First-principles data

trigonal HfHg$_3$Te$_2$F$_6$ (P$\bar{3}$m1, #164) by optB86b-vdW → magnetic moment 0.00 μB per atom
monoclinic Rb$_2$OHBr (P2$_1$/m, #11) by r2SCAN+rVV10 → mean atomic volume 25.5 Å3/atom
rhombohedral Ti$_2$AsPo$_2$ (R$\bar{3}$m, #166) by r2SCAN+rVV10 → density ρ 8.02 g/cc, E$_{compound}$ − E$_{competing}$ phases -16 meV/atom, energy of cohesion 4.33 eV/atom, DOS(E$_F$) 0.48 per eV per atom
tetragonal VCu$_2$LiS$_4$ (P$\bar{4}$2m, #111) by PBEsol → magnetic moment 0.00 μB per atom
orthorhombic AuKO$_2$ (Cmcm, #63) by HSE06 (remark: without LO-TO splitting) → ω$_{max}$(Γ) 636 1/cm
hexagonal Cu$_4$Sr$_3$K (P$\bar{6}$m2, #187) by r2SCAN → E$_{form}$ -0.03 eV/atom
orthorhombic Ni$_2$Fe$_3$B$_4$ (Immm, #71) by a learned potential, at 300 K with vibrations, on a structure that the potential relaxed and DFT didn't → finite-temperature volume V at 300 K (MLIP, vibrations included) 8.77 Å3/atom
orthorhombic SrCsPS$_4$ (Pnma, #62) by r2SCAN+rVV10 → mean atomic volume 27.8 Å3/atom
triclinic Al$_2$Co$_2$MoGe$_3$ (P$\bar{1}$, #2) by r2SCAN → magnetic moment 0.15 μB per atom
orthorhombic MgLa$_2$O$_4$ (Cmce, #64) by r2SCAN+rVV10 → largest principal effective mass of holes 9.01 m0, VB1–VB2 splitting at the VBM 0.07 eV, minimum CB to CB+1 separation ΔE$_{min}$ around the CBM 0.84 eV, minimum splitting between the top two valence bands near the VBM 0.00 eV
hexagonal Li$_5$O$_2$F$_3$ (P$\bar{6}$m2, #187) by r2SCAN → magnetic moment 0.00 μB per atom
monoclinic SnCa$_2$Sr$_3$S$_6$ (C2/m, #12) by r2SCAN → E$_{form}$ -2.10 eV/atom